Calculated properties

wurtzite aluminum nitride, B substituting for Al next to a N self-interstitial (B(Al)–Nᵢ), charge +2, Cs symmetry, local vibrational mode: the 4th highest of 5 | r2SCAN (remark: may lie within the host's longitudinal optical band) | share of the mode's kinetic energy (on the defect's N): 0.48 | share of the mode's kinetic energy (on an N 1.42 Å from the defect's N, the higher in share of 2 such): 0.19 | share of the mode's kinetic energy (on an N 1.42 Å from the defect's N, the lower in share of 2 such): 0.17 | angle of the motion from the c axis (for the defect's N): 34 degrees
hexagonal La2O3 (space group P-3m1), Al on La's site next to N on O's site, charge +4, at a 4-fold site of O, C1 symmetry, local vibrational mode: the highest of 6 | r2SCAN | share of the mode's kinetic energy (on the defect's N): 0.64 | share of the mode's kinetic energy (on an O 1.34 Å from the defect's N): 0.24 | share of the mode's kinetic energy (on an O 1.37 Å from the defect's N): 0.10 | angle of the motion from the c axis (for the defect's N): 80 degrees
alpha-gallium nitride, Cd substituting for Ga next to F at an interstitial site (Cd(Ga)–Fᵢ), charge -1, C1 but nearly Cs symmetry, local vibrational mode: the 7th highest of 8, in a phonon gap | r2SCAN | share of the mode's kinetic energy (on an N 2.27 Å from the defect's F): 0.40 | share of the mode's kinetic energy (on the defect's F): 0.32 | share of the mode's kinetic energy (on a Ga 1.99 Å from the defect's F): 0.10 | share of the mode's kinetic energy (on an N 2.34 Å from the defect's F): 0.02 | angle of the motion from the c axis (for the defect's F): 25 degrees
zinc-blende indium phosphide, O substituting for P next to O substituting for P (O(P)–O(P)), charge +2, C2v symmetry, local vibrational mode: the 2nd highest of 6, shared by the defect's O and O | r2SCAN (remark: the structure may be metastable in r2SCAN) | share of the mode's kinetic energy (on the other of the defect's two O): 0.45 | share of the mode's kinetic energy (on one of the defect's two O): 0.42 | angle of the motion from a ⟨110⟩ direction (for the other of the defect's two O): 0 degrees
carbon (C) (space group Fd3̄m), substitutional Ge impurity next to a substitutional O impurity (Ge(C)–O(C)), charge -1, C1 symmetry, local vibrational mode: the only one, mainly a stretch of C-O | r2SCAN | share of the mode's kinetic energy (on a C 1.30 Å from the defect's O): 0.52 | share of the mode's kinetic energy (on the defect's O): 0.38 | angle of the motion from a ⟨111⟩ direction (for the defect's O): 3 degrees
4H-silicon carbide (space group P6₃mc), S substituting for C next to a C self-interstitial (S(C)–Cᵢ), 4H polytype, charge +1, C1 symmetry, local vibrational mode: the highest of 2 found about its light atoms, mainly a stretch of C-C | r2SCAN | share of the mode's kinetic energy (on the defect's C): 0.62 | share of the mode's kinetic energy (on a C 1.42 Å from the defect's C): 0.33 | share of the mode's kinetic energy (on a Si 1.72 Å from the defect's C): 0.03 | angle of the motion from the c axis (for the defect's C): 60 degrees